Calculated properties

Antimony-site selenium in In$_{4}$SbAs$_{3}$ (P$\bar{4}$3m) (substituted fraction x = 1/4) was studied in PBE (remark: doubtful: it includes the strain energy of another functional's geometry), where its substitution energy equals -0.54 eV.